Computed values

| compound | symmetry | system | functional | average DOS within approximately ±0.4 eV of the Fermi level [states/eV per atom] |
|---|---|---|---|---|
| WNbSSe₃ | No. 156 | neutral W vacancy, supercell size: 24 atoms | GGA-PBE | 0.683 |